- SrVO2N (space group P4mm, No. 99): r²SCAN density 4.90 g/cm³, cohesive energy 5.76 eV/atom
- Tl2ReNCl4 (space group P4mm, No. 99): rev-vdW-DF2 density 5.83 g/cm³, energy above competing phases 78 meV/atom
- thallous hydroxide (space group P2_13, No. 198): r²SCAN+rVV10 density 7.75 g/cm³, cohesive energy 3.39 eV/atom [measured: TlOH (phase not stated): density 7.44 g/cm³ (298 K)]
- Li6SiAs (space group P4/mmm, No. 123): r²SCAN+rVV10 density 2.08 g/cm³, cohesive energy 2.69 eV/atom, states at Fermi level 0.194 per eV per atom
- LaZn3P3 (space group P6_3/mmc, No. 194): r²SCAN+rVV10 density 5.02 g/cm³, energy above competing phases 14 meV/atom, cohesive energy 3.59 eV/atom
- Ac2Cu2Se (space group R-3m, No. 166): r²SCAN density 8.17 g/cm³, energy above competing phases 8 meV/atom, cohesive energy 4.43 eV/atom, states at Fermi level 0.58 per eV per atom
- CaBe2Zn2P3 (space group R-3m, No. 166): r²SCAN density 3.49 g/cm³, cohesive energy 3.30 eV/atom, states at Fermi level 0.343 per eV per atom
- Ba3Hg2O5 (space group P-3m1, No. 164): r²SCAN+rVV10 density 6.53 g/cm³, energy above competing phases 5 meV/atom, cohesive energy 4.24 eV/atom
- ZnSe6 (space group C2, No. 5): r²SCAN density 5.02 g/cm³, energy above competing phases 93 meV/atom, cohesive energy 2.53 eV/atom
- NaCl-type zirconium monoarsenide: r²SCAN density 6.78 g/cm³, energy above competing phases 65 meV/atom, cohesive energy 5.55 eV/atom, states at Fermi level 0.50 per eV per atom
- Rb2Pb2O3 (space group I213): r²SCAN density 6.25 g/cm³, energy above competing phases -58 meV/atom, cohesive energy 3.63 eV/atom
- CsInSeCl2 (space group Pnma, No. 62): r²SCAN+rVV10 density 4.08 g/cm³, energy above competing phases 33 meV/atom, cohesive energy 3.32 eV/atom
- ScNbRhH2 (space group P4/nmm, No. 129): r²SCAN density 7.06 g/cm³, energy above competing phases 72 meV/atom, cohesive energy 4.67 eV/atom, states at Fermi level 0.49 per eV per atom
- Li2ZnMo2N4 (space group P31m, No. 157): r²SCAN density 6.09 g/cm³, energy above competing phases 143 meV/atom, cohesive energy 4.38 eV/atom
- ScAgSb2 (space group P4/nmm): PBEsol density 7.56 g/cm³, states at Fermi level 0.29 per eV per atom
- tI-Na2ZnSn5: r²SCAN density 5.10 g/cm³, energy above competing phases 38 meV/atom, cohesive energy 2.62 eV/atom